Task: estimate the RPBE on rescaled rev-vdW-DF2 geometries result for a substitutional Mg atom in the top layer of Ru(10-11) (remark: the same calculation in rev-vdW-DF2 missed its lab check on pure metals).
Answer: substitution energy (Mg taken from solid Mg, Ru returned to solid Ru) -0.93 eV and segregation energy (from the like site 4.4 Å deep, negative if this site is favored) -1.51 eV

Q: What does LAK on r2SCAN geometries give for GaP (F-43m) with O replacing 1.56% of the P atoms (3.9×10²⁰ cm⁻³) (neutral dopants on a regular lattice, r2SCAN cell of the dopant-free crystal, SOC off) (remark: not checked against measurements)?
A: The energy of the conduction valley at L relative to the band edge (undoped host) is 0.229 eV, the change on doping in the energy of the conduction valley at L relative to the band edge is 0.003 eV, the energy of the conduction valley at Γ relative to the band edge (undoped host) is 0.660 eV and the change on doping in the energy of the conduction valley at Γ relative to the band edge is 0.009 eV.